According to r²SCAN, Nb3MoRu2 intermetallic (Cmmm) ((001) biaxial strain, ε = +0.75%) has a near-Fermi-level density of states (DOS, window half-width ≈ 0.2 eV) of 0.682 states/eV per atom, an energy difference ΔE with respect to the unstrained lattice of 2.282 meV per atom and a ⟨σ_∥⟩ (tension positive) of 3.024 GPa.

At the GGA-PBEsol level, HfRuVN3 (Imm2) shows a near-Fermi-level density of states (DOS, window half-width ≈ 0.2 eV) of 0.431 states/eV per atom.

According to HSE, TaHf2Mo3Al2 intermetallic (C2) has a near-Fermi-level density of states (DOS, window half-width ≈ 0.2 eV) of 0.633 states/eV per atom.

At the r²SCAN level, ScNb2B4 (Immm) shows a near-Fermi-level density of states (DOS, window half-width ≈ 0.2 eV) of 0.216 states/eV per atom.

According to LDA (VWN), TiPtS2Se2 (P-3m1) (in the unit cell of HfPtS2Se2) has a near-Fermi-level density of states (DOS, window half-width ≈ 0.2 eV) of 0.332 states/eV per atom.

According to LDA, LaPdGe2Si (I4mm) has a near-Fermi-level density of states (DOS, window half-width ≈ 0.2 eV) of 0.261 states/eV per atom.

According to WC+SOC, Ba2Rh (Fm-3m) has a near-Fermi-level density of states (DOS, window half-width ≈ 0.2 eV) of 0.793 states/eV per atom and an avg. Fermi velocity v_F of 4.031 10⁵ m/s.

According to MS0, HfIr2Zn intermetallic (Fm-3m) has a near-Fermi-level density of states (DOS, window half-width ≈ 0.2 eV) of 0.094 states/eV per atom.

At the SCAN level, In3AlN2SbP (Cm) shows a near-Fermi-level density of states (DOS, window half-width ≈ 0.2 eV) of 0.092 states/eV per atom.

At the PBEsol+SOC level, Sr6AlFeO2 (strontium aluminum iron oxide) (Fm-3m) shows a near-Fermi-level density of states (DOS, window half-width ≈ 0.2 eV) of 1.101 states/eV per atom, a maximum spin magnetic moment on a single atom of 2.736 μB and a maximum on-site orbital magnetic moment (absolute value) of 0.187 μB.

According to GGA-PBEsol, ScCu2Sn3 intermetallic (P6/mmm) has a near-Fermi-level density of states (DOS, window half-width ≈ 0.2 eV) of 0.658 states/eV per atom, a C11 of 74.00 GPa, a C12 of 83.27 GPa, a C13 of 51.90 GPa, a C33 of 145.0 GPa and a C44 of -12.34 GPa.

According to WC, yttrium dialuminide (P6/mmm) (remark: doubtful) has a near-Fermi-level density of states (DOS, window half-width ≈ 0.2 eV) of 0.376 states/eV per atom.

According to r²SCAN, In (Pm-3n) has a near-Fermi-level density of states (DOS, window half-width ≈ 0.2 eV) of 0.457 states/eV per atom.

At the LDA level, SnGeSi (Imm2) shows a near-Fermi-level density of states (DOS, window half-width ≈ 0.2 eV) of 0.466 states/eV per atom and an avg. Fermi velocity v_F of 10.23 10⁵ m/s.

At the TM level, InNiBi (F-43m) (on the lattice of InNiSb) shows a near-Fermi-level density of states (DOS, window half-width ≈ 0.2 eV) of 0.366 states/eV per atom, an avg. Fermi velocity v_F of 7.972 10⁵ m/s and a maximum spin magnetic moment on a single atom of 0.000 μB.

According to LDA, Zr2ReRh (P4/mmm) (on the lattice of Zr2FeRh) has a near-Fermi-level density of states (DOS, window half-width ≈ 0.2 eV) of 0.298 states/eV per atom.